First-principles data

When Fe5Si (P-3m1) is calculated with v2-sregTM, the net magnetization is 1.61 μB/atom.
When NiTi2Te4 (C2/m) is calculated with DFT-r2SCAN, the Debye temperature (elastic) is 268.5 K.
When InAg<sub>2</sub>Gd (P4/mmm) (P4/mmm order with 67% unlike pairs) is calculated with DFT-HSE06, the calculated electronic band gap is 0.00 eV.
When Pt<sub>4</sub>Ru<sub>4</sub>Mo<sub>4</sub>W<sub>3</sub>Ta (Immm) is calculated with DFT-HSE06, the density of states within about 0.4 eV of the Fermi energy is 0.461 states/eV per atom.